Calculated properties

hybrid DFT (HSE06) run on Ba2IrNbO6 in P63/mmc finished: net moment = 0.0 μB per atom
DFT (r2SCAN) run on BaHf6N9 in P-31m finished: net moment = 0.0 μB per atom